Computed values

1. Si_Ti at the (011) twin boundary in C54 TiSi₂, substituting on the most open Ti site, one antisite atom per 1.13 nm², with a the shortest axis and c the longest: r²SCAN (remark: not checked against measurements) energy of the segregated solute minus that of the solute on a substitutional site in bulk TiSi₂ -0.84 eV